First-principles data

Bi3SbTe2 [C2/c], (010) surface, 13.9 Å film
functional: GGA-PBEsol
density of states within about 0.2 eV of the Fermi energy: 0.496 states/eV per atom

RhLaBN [P4/nmm, #129], (001) surface, t_film = 7.5 Å
functional: HSE06 hybrid DFT
density of states within about 0.2 eV of the Fermi energy: 0.253 states/eV per atom

U2Pd2Sn [P4/mbm], (100) surface, 3.7 Å film
functional: r2SCAN meta-GGA
density of states within about 0.2 eV of the Fermi energy: 1.082 states/eV per atom
degree of spin polarisation around E_F: 45.82 %
maximum atom-resolved spin moment: 2.613 μ_B

In2Ir2Sr [P4/nmm, #129]
functional: HSEsol
density of states within about 0.2 eV of the Fermi energy: 0.335 states/eV per atom

AgPdSrAs2 [P4/nmm, #129]
functional: MS-B86bl
density of states within about 0.2 eV of the Fermi energy: 0.270 states/eV per atom

Y2ZnIn [P4/mmm]
functional: DFT-LDA
density of states within about 0.2 eV of the Fermi energy: 0.761 states/eV per atom
Fermi velocity averaged over the Fermi surface: 3.154 10⁵ m/s

Y2LaMg2 [Cmcm, #63]
functional: r2SCAN meta-GGA
density of states within about 0.2 eV of the Fermi energy: 1.167 states/eV per atom

Nb5Se4 [I4/m, #87], (110) surface, t_film = 20.9 Å
functional: HSE06 hybrid DFT
density of states within about 0.2 eV of the Fermi energy: 0.368 states/eV per atom

PtVNb6 [I4/mmm, #139], (100) surface, t_film = 11.4 Å
functional: r2SCAN meta-GGA
density of states within about 0.2 eV of the Fermi energy: 0.943 states/eV per atom

Pt2MgCa2, slab cut parallel to the (100) plane, roughly 9 angstroms thick
functional: HISS
remark: doubtful
density of states within about 0.2 eV of the Fermi energy: 0.347 states/eV per atom

Al5CuPtCo, slab cut parallel to the (110) plane, ~8 Å thick, outermost Al replaced by In
functional: MS-PBEl
density of states within about 0.2 eV of the Fermi energy: 0.427 states/eV per atom

6R-CaSi2 [R-3m]
functional: r²SCAN-L
density of states within about 0.2 eV of the Fermi energy: 0.152 states/eV per atom

Rh8Pd [I4/mmm], (100) surface, 8.0 Å film
functional: GGA-PBEsol
density of states within about 0.2 eV of the Fermi energy: 1.734 states/eV per atom

NiAs-type niobium monosulfide, (10-10) surface, t_film = 16.9 Å
functional: r2SCAN meta-GGA
density of states within about 0.2 eV of the Fermi energy: 0.611 states/eV per atom

Co2ZnSn4 [R-3m], (10-11) surface, 10.8 Å film
functional: GGA-PBEsol
density of states within about 0.2 eV of the Fermi energy: 0.725 states/eV per atom

PdMnTe2 [R3m, #160]
functional: PBEsol+SOC
density of states within about 0.2 eV of the Fermi energy: 0.462 states/eV per atom
maximum atom-resolved spin moment: 3.631 μ_B
largest single-atom μ_orb (magnitude): 0.027 μ_B

MgRuGa [Amm2], (100) surface, 6.3 Å film
functional: HSE06 hybrid DFT
density of states within about 0.2 eV of the Fermi energy: 0.503 states/eV per atom

Sr3In4Al2 [C2/m], (010) surface, 4.9 Å film
functional: HISS
density of states within about 0.2 eV of the Fermi energy: 0.419 states/eV per atom

AlAu2Sc [Fm-3m, #225], (110) surface, t_film = 11.5 Å
functional: vdW-DF-cx
density of states within about 0.2 eV of the Fermi energy: 0.506 states/eV per atom

In3Pd2Mg2 [C2/m, #12]
functional: r2SCAN meta-GGA
density of states within about 0.2 eV of the Fermi energy: 0.266 states/eV per atom

Y5Au4Al [P4/mmm], (101) surface, 10.5 Å film
functional: GGA-PBEsol
density of states within about 0.2 eV of the Fermi energy: 0.850 states/eV per atom

WIr3, (100) film, about 9 Å thick ({0001} on the underlying hexagonal axes), with Co for the outermost Ir
functional: HSE06 hybrid DFT
density of states within about 0.2 eV of the Fermi energy: 0.394 states/eV per atom
degree of spin polarisation around E_F: -12.72 %
maximum atom-resolved spin moment: 2.062 μ_B

B19′ PdTi
functional: optB86b-vdW
density of states within about 0.2 eV of the Fermi energy: 1.097 states/eV per atom
Fermi velocity averaged over the Fermi surface: 2.849 10⁵ m/s

W6Mo [I4/mmm], (101) surface, 9.4 Å film
functional: HSE06 hybrid DFT
density of states within about 0.2 eV of the Fermi energy: 0.577 states/eV per atom

Sr8Ag [I4/mmm], (100) surface, 6.8 Å film
functional: r2SCAN meta-GGA
density of states within about 0.2 eV of the Fermi energy: 1.224 states/eV per atom

Nb5Ta2 [I4/mmm, #139], (110) surface, t_film = 4.6 Å
functional: HSE06 hybrid DFT
density of states within about 0.2 eV of the Fermi energy: 1.135 states/eV per atom

Sn2BaGe2 [I4/mmm, #139]
functional: r2SCAN meta-GGA
density of states within about 0.2 eV of the Fermi energy: 0.372 states/eV per atom

Al5Si [P-62m, #189], (10-10) surface, t_film = 16.9 Å
functional: DFT-LDA
density of states within about 0.2 eV of the Fermi energy: 0.425 states/eV per atom

Ni2ScLaSi2 [P-3m1, #164], (11-20) surface, t_film = 6.2 Å
functional: GGA-PBEsol
density of states within about 0.2 eV of the Fermi energy: 0.879 states/eV per atom

ordered Ti2Ga0.5Al0.5N [P-6m2, #187]
functional: TASK
density of states within about 0.2 eV of the Fermi energy: 0.400 states/eV per atom

InZrSc [I4mm, #107]
functional: r2SCAN meta-GGA
density of states within about 0.2 eV of the Fermi energy: 0.659 states/eV per atom
Fermi velocity averaged over the Fermi surface: 3.624 10⁵ m/s

Zn2Au2Pd5 [C2/m, #12]
functional: r²SCAN+SOC
density of states within about 0.2 eV of the Fermi energy: 0.398 states/eV per atom